Within PBE+D3(BJ), MoHfSe₄ (P2/m) is found to have a mean Mo-site bond distance (CN = 6) of 2.573 Å.
Hf2Mo5N7 (C2/m) was studied in DFT (PBE), where its mean Mo-site bond distance (CN = 6) equals 2.222 Å.
MoTiTe₄ (P2/m) was studied in rev-vdW-DF2, where its mean Mo-site bond distance (CN = 6) equals 2.754 Å.
Within r2SCAN meta-GGA, MoNb2N3 (C2/m) is found to have a mean Mo-site bond distance (CN = 6) of 2.188 Å.
Hf3Mo3CN5 (P2/m) was studied in DFT (PBEsol), where its mean Mo-site bond distance (CN = 6) equals 2.218 Å.
Within DFT (PBE), Hf2ZrMoO8 (P2) is found to have a mean Mo-site bond distance (CN = 6) of 2.051 Å.